gaseous SiF2(NHtBu), name: (tert-butylamido)difluorosilicon; G0W0@ωB97X-D3(BJ)//ωB97X-D3(BJ) (remark: not checked against measurements); binding energy of occupied level 7 (counted from the highest, with levels of like energy grouped): 13.5 eV; binding energy of occupied level 8 (counted from the highest, with levels of like energy grouped): 13.9 eV; binding energy of occupied level 9 (counted from the highest, with levels of like energy grouped): 14.3 eV; binding energy of occupied level 10 (counted from the highest, with levels of like energy grouped): 15.0 eV; binding energy of occupied level 11 (counted from the highest, with levels of like energy grouped): 15.1 eV; binding energy of occupied level 12 (counted from the highest, with levels of like energy grouped): 15.2 eV